Computed values

palmierite-type Sr3V2O8, +1.2% uniaxial strain along [0001] | MACE-MPA-0 (machine-learned potential) | E(ε) − E(0): 0.901 meV/atom | uniaxial stress σ (positive in tension): 1.625 GPa
rhombohedral Li2SbNbO6 in R-3, +2% uniaxial strain along [11-20], other dimensions held | PW91 (remark: doubtful: it includes the strain energy of another functional's geometry) | E(ε) − E(0): -1.910 meV/atom
monoclinic ZrRuGe2Si2 in C2, -3% uniaxial strain along [010] | MACE-MPA-0 (machine-learned potential) | E(ε) − E(0): 6.162 meV/atom | uniaxial stress σ (positive in tension): -4.423 GPa
CuZrWO6 in P42nm, -1% biaxial strain in the (110) plane | PET-OMat-S (machine-learned potential) | E(ε) − E(0): 2.388 meV/atom | direction-averaged in-plane stress σip (positive for tension): -3.325 GPa
Ta2MoC3 in C2/m, +0.75% uniaxial strain along [001] | PET-OMat-S (machine-learned potential) | E(ε) − E(0): 0.841 meV/atom | uniaxial stress σ (positive in tension): 3.263 GPa
ZrMo2O8 in C2/c, +3% biaxial strain in the (010) plane, other dimensions held | DFT (PBE) (remark: doubtful) | E(ε) − E(0): 17.54 meV/atom
Ba2ZrSnO6 in P4/mmm, -1.2% biaxial strain in the (110) plane | rigid-ion Morse (force field) | E(ε) − E(0): 4.787 meV/atom | direction-averaged in-plane stress σip (positive for tension): -4.554 GPa
Al3As2Sb in Imm2, +1% uniaxial strain along [010] | MACE-MPA-0 (machine-learned potential) | E(ε) − E(0): 0.658 meV/atom | uniaxial stress σ (positive in tension): 0.832 GPa
rhombohedral Sb2Se2Te in R-3m, +2% biaxial strain in the (0001) plane, other dimensions held | PBE+D3(BJ) | E(ε) − E(0): 7.264 meV/atom | direction-averaged in-plane stress σip (positive for tension): 2.045 GPa
SrCaTi2O6 in I-42m, -4.5% biaxial strain in the (001) plane | PET-OMat-S (machine-learned potential) | E(ε) − E(0): 47.53 meV/atom | direction-averaged in-plane stress σip (positive for tension): -15.08 GPa
TaNb2N3 in Amm2, +1.5% uniaxial strain along [010] | MACE-MPA-0 (machine-learned potential) | E(ε) − E(0): 3.880 meV/atom | uniaxial stress σ (positive in tension): 7.570 GPa
Ge2SiN4 in Pm, -1% uniaxial strain along [010] | PET-OMAD-S (machine-learned potential) | E(ε) − E(0): 1.458 meV/atom | uniaxial stress σ (positive in tension): -3.942 GPa
orthorhombic SiO2 in Pna21, +2.4% uniaxial strain along [010] | non-SCC DFTB (tight binding) | E(ε) − E(0): 1.195 meV/atom | uniaxial stress σ (positive in tension): 1.146 GPa
tetragonal K3ZnH5 in I4/mcm, +0.75% biaxial strain in the (100) plane | DFT (PBEsol) | E(ε) − E(0): -0.084 meV/atom | direction-averaged in-plane stress σip (positive for tension): 0.292 GPa
PbZnSe2, sheet, +1.5% biaxial strain in its plane | DFT (PBE) | E(ε) − E(0): 3.471 meV/atom | mean in-plane 2D stress (positive = tensile): 1.062 N/m
Ga8Se5S3 in P3m1, +1% biaxial strain in the (0001) plane | SevenNet-0+D3(BJ) (machine-learned potential) | E(ε) − E(0): 1.425 meV/atom | direction-averaged in-plane stress σip (positive for tension): 0.940 GPa
Cd3ZnTe4 in Cm, -3% biaxial strain in the (001) plane | PET-OMAD-S (machine-learned potential) | E(ε) − E(0): 10.92 meV/atom | direction-averaged in-plane stress σip (positive for tension): -1.817 GPa
tetragonal Ba2ZrPbO6 in P4/mmm, +2.4% biaxial strain in the (001) plane | SevenNet-l3i5 (machine-learned potential) | E(ε) − E(0): 14.36 meV/atom | direction-averaged in-plane stress σip (positive for tension): 5.742 GPa
Hf3ZrNb2N6 in P3m1, +1.2% biaxial strain in the (0001) plane | DFT (r2SCAN) (remark: doubtful) | E(ε) − E(0): 4.801 meV/atom
InAl3As4 in P-43m, +0.75% uniaxial strain along [001] | GFN1-xTB (tight binding) | E(ε) − E(0): 0.137 meV/atom | uniaxial stress σ (positive in tension): 0.267 GPa
orthorhombic Cd2Zn3Se4Te in Imm2, -3% biaxial strain in the (001) plane | DFT (PBE) | E(ε) − E(0): 9.517 meV/atom | direction-averaged in-plane stress σip (positive for tension): -1.845 GPa
rhombohedral MgTi4O8 in R-3m, -0.8% biaxial strain in the (0001) plane | MACE-MPA-0 (machine-learned potential) | E(ε) − E(0): 1.441 meV/atom | direction-averaged in-plane stress σip (positive for tension): -2.517 GPa
cubic AlF3, -1% biaxial strain in the (001) plane | DFT (r2SCAN) | E(ε) − E(0): 3.284 meV/atom | direction-averaged in-plane stress σip (positive for tension): -3.859 GPa
CuAu-I-type Ga2SbAs, +2.25% biaxial strain in the (100) plane | PET-OMAD-S+D3(BJ) (machine-learned potential) | E(ε) − E(0): 9.440 meV/atom | direction-averaged in-plane stress σip (positive for tension): 2.636 GPa
monoclinic WMoSi4 in P2, -2.4% biaxial strain in the (001) plane, other dimensions held | DFT (PBEsol) | E(ε) − E(0): 30.09 meV/atom | direction-averaged in-plane stress σip (positive for tension): -15.86 GPa
tetragonal Sr2TiSnO6 in I4/m, +0.8% uniaxial strain along [001] | DFT (PBEsol) | E(ε) − E(0): 0.571 meV/atom | uniaxial stress σ (positive in tension): 1.933 GPa
BaZnF4 in Cmc21, +1% uniaxial strain along [100], other dimensions held | DFT (PBEsol) | E(ε) − E(0): 0.612 meV/atom | uniaxial stress σ (positive in tension): 1.320 GPa
monoclinic HfV2MoN4 in P2/m, -2.4% biaxial strain in the (001) plane, other dimensions held | SevenNet-l3i5 (machine-learned potential) | E(ε) − E(0): 21.91 meV/atom | direction-averaged in-plane stress σip (positive for tension): -16.42 GPa
monoclinic GeSn2N4 in P21/m, +2% biaxial strain in the (001) plane | PET-OMat-S (machine-learned potential) | E(ε) − E(0): 7.368 meV/atom | direction-averaged in-plane stress σip (positive for tension): 3.715 GPa
orthorhombic LiMnRhO4 in Imma, +2% uniaxial strain along [100] | PET-OMat-S (machine-learned potential) | E(ε) − E(0): 2.175 meV/atom | uniaxial stress σ (positive in tension): 3.166 GPa
trigonal AuNiPdSn in P3m1, -1% biaxial strain in the (11-20) plane | PET-OMat-S (machine-learned potential) | E(ε) − E(0): 1.096 meV/atom | direction-averaged in-plane stress σip (positive for tension): -0.981 GPa
monoclinic ZrSnS2Se2 in P2/m, +1.5% biaxial strain in the (100) plane | PBE+D3(BJ) | E(ε) − E(0): 3.236 meV/atom | direction-averaged in-plane stress σip (positive for tension): 1.627 GPa